DFT-PBEsol run on L12 Pd3Au (Pm-3m) finished: compression modulus = 192 GPa
PET-OMat-S (machine-learned potential) run on B2 Co1 Ni3 (Fmm2, orthorhombic) finished: compression modulus = 256 GPa
DFT-PBEsol run on ordered TaAs0.5P0.5 (Imm2, orthorhombic) finished: compression modulus = 205 GPa
PET-MAD-S 1.6 (machine-learned potential) run on Al1 As1 B1 N1 (Cm, monoclinic) finished: compression modulus = 88 GPa
PET-MAD-S 1.6+D3(BJ) (machine-learned potential) run on Ga4AlP5 (R3m) finished: compression modulus = 82 GPa
DFT-PBEsol run on Na3 Te3 Tl1 (Pm-3m, cubic) finished: compression modulus = 26 GPa
SevenNet-0 (machine-learned potential) run on Pd2 Sb2 Sr1 Zr1 (R3m, rhombohedral) finished: compression modulus = 58 GPa
MACE-MPA-0 (machine-learned potential) run on Ir1 Pd1 (P4/mmm, tetragonal) finished: compression modulus = 261 GPa